DFT results

r²SCAN+rVV10 predicts that a surface O atom (bonded to Si, and to Sb of the adsorbate; 0.4 Å below the adsorbate-free surface's top heavy atom; one of 2 alike) beside the adsorbed product of the step O-H* + O-SbCl2* → (O)2SbCl* + HCl (earlier: SbCl3 binds at O-H and loses Cl as HCl) on amorphous SiO<sub>2</sub> with 4.1 OH groups/nm² (surface coverage 0.69 nm⁻²) (remark: one small patch, and a learned potential made the glass; the surface is metastable, as it has a lower form; the product may have lower forms) has an internuclear distance of the oxygen-silicon bond of 1.61 Å and an interatomic distance of the O-Sb bond (substrate to adsorbate) of 1.95 Å.